When CoGeLi₂O₄ [No. 7] is calculated with r2SCAN+U, the volume is 10.9 A^3/atom.

When SiP [C2/m] is calculated with r2SCAN with spin–orbit coupling, the energy separation of the spin-split valence bands is 0.00 meV, the k-linear spin-splitting coefficient of the valence band is 0.00 eV Å, the spin splitting of the conduction band is 0.00 meV and the CB spin-splitting coefficient α is 0.00 eV Å.